DFT results

titanium-doped 2H-MoS2 (P63/mmc) at a doping level of 7.7×10²⁰ atoms/cm³ (4.17% Mo-site substitution), layered bulk crystal, periodic neutral dopants, pristine r2SCAN+rVV10 cell, no SOC | HSE06 on r²SCAN+rVV10 geometries (remark: not checked against measurements) | shift of the conduction band edge on doping (aligned at the host's cores) 0.058 eV | spectral weight kept by the conduction band edge 96 % | share of the conduction band edge on Ti 0.5 %
heavily Mg-doped 4H-SiC (P6_3mc) with 6.25% substitution on the Si sublattice (3.0×10²¹ cm⁻³), periodic neutral impurity centers of 3m symmetry, pseudo-cubic site with a first shell of 4 C, pristine r2SCAN lattice vectors, non-SOC calculation | r2SCAN meta-GGA (remark: not checked against measurements; another form is close in energy, and other methods may prefer it) | shift of the conduction band edge on doping (aligned at the host's cores) 0.116 eV | spectral weight kept by the conduction band edge 97 % | share of the conduction band edge on Mg 0.9 % | spin splitting of the conduction band edge (minority minus majority) 0.019 eV
F-43m InP containing 6.1×10²⁰ cm⁻³ of Sn_P defects (3.12% of P sites), neutral dopants in a periodic supercell, lattice constants fixed at the undoped r2SCAN+rVV10 values, without SOC | r2SCAN meta-GGA (remark: not checked against measurements; its carriers are neither clearly free nor bound) | shift of the conduction band edge on doping (aligned at the host's cores) 0.068 eV | spectral weight kept by the conduction band edge 94 % | share of the conduction band edge on Sn 0.6 % | spin splitting of the conduction band edge (minority minus majority) 0.002 eV
AlN (space group P63mc) doped with 1.3×10²¹ cm⁻³ As (2.78% of the N sublattice), non-SOC calculation, ordered array of neutral impurities, host at its undoped r2SCAN lattice constants | HSE06 on r²SCAN geometries (remark: not checked against measurements) | shift of the conduction band edge on doping (aligned at the host's cores) -0.025 eV | spectral weight kept by the conduction band edge 90 % | share of the conduction band edge on As 0.8 %
3C-SiC:Zn (F-43m, [Zn] = 3.0×10²¹ cm⁻³, 6.25% of Si sites), non-SOC calculation, ordered array of neutral impurities, host at its undoped r2SCAN lattice constants | LAK on r²SCAN geometries (remark: not checked against measurements; its carriers are neither clearly free nor bound) | shift of the conduction band edge on doping (aligned at the host's cores) 0.288 eV | spectral weight kept by the conduction band edge 94 % | share of the conduction band edge on Zn 4.7 % | spin splitting of the conduction band edge (minority minus majority) 0.008 eV
2H-phase WSe2 (P63/mmc) with 12.5% substitution of Ti for W (dopant density 2.0×10²¹ cm⁻³), layered bulk crystal, periodic neutral dopants, pristine r2SCAN+rVV10 cell, no SOC | HSE06 on r²SCAN+rVV10 geometries (remark: not checked against measurements) | shift of the conduction band edge on doping (aligned at the host's cores) 0.138 eV | spectral weight kept by the conduction band edge 94 % | share of the conduction band edge on Ti 5.3 %
tin-doped 2H-MoS2 (P63/mmc) at a doping level of 7.7×10²⁰ atoms/cm³ (4.17% Mo-site substitution), layered bulk, q = 0 dopants in a periodic supercell, cell fixed at the host r2SCAN+rVV10 lattice, dopant site mm2, spin-orbit coupling not included | HSE06 on r²SCAN+rVV10 geometries (remark: not checked against measurements; another form is close in energy, and other methods may prefer it) | shift of the conduction band edge on doping (aligned at the host's cores) -0.011 eV | spectral weight kept by the conduction band edge 83 % | share of the conduction band edge on Sn 1.1 % | spin splitting of the conduction band edge (minority minus majority) 0.100 eV
F-43m SiGe containing 7.3×10²⁰ cm⁻³ of Mn_Ge defects (3.12% of Ge sites), ordered alloy, neutral dopants in a periodic supercell, undoped r2SCAN lattice parameters, without SOC | r2SCAN meta-GGA (remark: not checked against measurements; its carriers are neither clearly free nor bound) | shift of the conduction band edge on doping (aligned at the host's cores) 0.027 eV | spectral weight kept by the conduction band edge 83 % | share of the conduction band edge on Mn 15 % | spin splitting of the conduction band edge (minority minus majority) -0.159 eV
heavily Ga-doped diamond (Fd-3m, doping concentration 2.8 × 10²¹ cm⁻³, 1.56% of C lattice sites), non-SOC calculation, ordered array of neutral impurities, host at its undoped r2SCAN lattice constants | HSE06 on r²SCAN geometries (remark: not checked against measurements; its carriers are neither clearly free nor bound) | shift of the conduction band edge on doping (aligned at the host's cores) 0.079 eV | spectral weight kept by the conduction band edge 93 % | share of the conduction band edge on Ga 2.9 %
3C-SiC:Mg (F-43m, [Mg] = 1.5×10²¹ cm⁻³, 3.12% of Si sites), non-SOC calculation, ordered array of neutral impurities, host at its undoped r2SCAN lattice constants | HSE06 on r²SCAN geometries (remark: not checked against measurements) | shift of the conduction band edge on doping (aligned at the host's cores) 0.099 eV | spectral weight kept by the conduction band edge 98 % | share of the conduction band edge on Mg 0.9 % | spin splitting of the conduction band edge (minority minus majority) 0.005 eV
F-43m SiGe containing 7.3×10²⁰ cm⁻³ of Mg_Si defects (3.12% of Si sites), ordered alloy, neutral dopants in a periodic supercell, undoped r2SCAN lattice parameters, without SOC | HSE06 on r²SCAN geometries (remark: not checked against measurements; its carriers are neither clearly free nor bound) | shift of the conduction band edge on doping (aligned at the host's cores) 0.060 eV | spectral weight kept by the conduction band edge 97 % | share of the conduction band edge on Mg 0.3 %